Calculated properties

1. SrAu2AgGe (Imm2, #44): PBEsol bulk modulus K 80 GPa
2. ordered Ba0.2Sr0.8O (C2/m, #12): PBEsol bulk modulus K 89 GPa
3. Co2Ag3Cu (P3m1, #156): r²SCAN bulk modulus K 132 GPa
4. NiAs-type MgTe (P63/mmc): WC bulk modulus K 50 GPa
5. Sr2BeP2 (Cmc21, #36): PBEsol bulk modulus K 49 GPa
6. γ-Sn3N4: PBEsol bulk modulus K 176 GPa [experimental value: bulk modulus 149 GPa (γ, spinel, equation of state)]
7. Ir2NiCu2Al5 (Amm2, #38): PBEsol bulk modulus K 180 GPa
8. ScIn2GaO6 (R3, #146): PBEsol bulk modulus K 180 GPa
9. NbMo3Al4 (I4mm): HSE06 bulk modulus K 172 GPa
10. Mg2Sc2Co (I4/mmm, #139): PET-OMat-S (machine-learned potential) bulk modulus K 52 GPa
11. Fe5Ga (Cmmm): PBEsol bulk modulus K 183 GPa
12. Cd3AlGa2As3Se3 (Cm, #8): r²SCAN bulk modulus K 61 GPa